Calculated properties

With r2SCAN meta-GGA, we obtain for B4 Dy1 Re1 [#55] an elastic stiffness constant C11 of 522 GPa, an elastic stiffness constant C12 of 105 GPa, an elastic stiffness constant C13 of 109 GPa, an elastic stiffness constant C22 of 523 GPa, an elastic stiffness constant C23 of 114 GPa and an elastic stiffness constant C33 of 481 GPa. With r²SCAN+rVV10, we obtain for Ag2In2TeS3 [C2] a mean energy of the filled tellurium 5s states measured from the valence band edge of -10.90 eV, a 5p-projected electron count per Te site in the occupied bands of 4.5, a mean energy of the filled tellurium 5p states measured from the valence band edge of -2.27 eV, a 3p-projected electron count per S site in the occupied bands of 4.8 and a mean energy of the filled sulfur 3p states measured from the valence band edge of -3.14 eV.